DFT results

[r2SCAN] amorphous InGaZnO4 (cooled at 270 K/ps), O atom (bonded to 2 In and 1 Ga; 1.81 Å from the defect) at an O vacancy (charge +2; the missing O was bonded to 1 In, 1 Ga and 1 Zn; nearest metals In at 1.9 Å, Zn at 2.0 Å, Ga at 2.5 Å, Ga at 3.1 Å and Ga at 3.3 Å) (remark: such values missed their lab check; a learned potential made the glass): nuclear quadrupole coupling constant C_Q of ¹⁷O = 5.77 MHz, EFG asymmetry parameter η = 0.44
[PBEsol (partly with r2SCAN force constants) + T-matrix and Boltzmann transport] magnesium oxide, Gd on the Mg site, defect charge +1, carrier-phonon scattering not included (remark: the same calculation in r2SCAN missed its lab check on dopants that give free carriers; the defect's scattering is probably a little low): lattice thermal conductivity κ_L (300 K, 1e17 defects/cm³) = 54.2 W/(m·K), lattice thermal conductivity at 300 K for a defect concentration of 1 × 10¹⁸ cm⁻³ = 53.8 W/(m·K), lattice heat conductivity for 1 × 10¹⁹ defects per cubic centimeter at 300 K = 50.5 W/(m·K), 300 K lattice thermal conductivity at a defect density of 1E20 cm-3 = 35.8 W/(m·K), lattice thermal conductivity at 300 K for a defect concentration of 1 × 10²¹ cm⁻³ = 13.7 W/(m·K)